Computed values

DFT (r2SCAN) predicts that La3CuZrS7 [P63] (-1.2% biaxial strain in the (10-10) plane) has an effective mass of electrons of 0.77 m_0. DFT (PBEsol) predicts that ordered In0.5Al0.5BN2 [#156] has an effective mass of electrons of 0.40 m_0.